First-principles data

monoclinic Au5Al2 (space group C2/c, no. 15) | r²SCAN (remark: doubtful: two programs disagree under PBEsol) | 193 nm refractive index 1.420
simple hexagonal elemental silicon (space group P6/mmm, no. 191), initial space group Cmcm | r²SCAN | 193 nm refractive index 0.540 | extinction coefficient at 193 nm 2.860 [experiment: Si (Fd-3m): refractive index 3.42 (mid-infrared)]
tetragonal CdPbSeTe (space group P4/nmm, no. 129), pressure: 4 GPa | GGA-PBEsol | 193 nm refractive index 1.223 | extinction coefficient at 193 nm 1.808
tetragonal Pd12AuPb3 (space group P4/mmm, no. 123) | GGA-PBEsol (remark: doubtful: two programs disagree under PBEsol) | 193 nm refractive index 1.285
tetragonal Mg2Y3 (space group P4/mmm, no. 123), pressure: 4.5 GPa | optPBE-vdW (remark: doubtful) | 193 nm refractive index 1.297
orthorhombic V3C (space group Cmcm, no. 63) | GGA-PBEsol | 193 nm refractive index 1.656